Calculated properties

crystal & space group & system & method & remark & surface energy [J/m²] \\
\hline
Pt$_2$SSe$_2$Te (010) & Cm & t$_{film}$ = 3.8 Å & DFT-PBEsol & - & 0.61 \\
SnGe$_2$S$_3$ (11$\bar{2}$0) & P3m1 & t$_{film}$ = 3.8 Å & LAK & doubtful: it includes the strain energy of another functional's geometry & -0.12 \\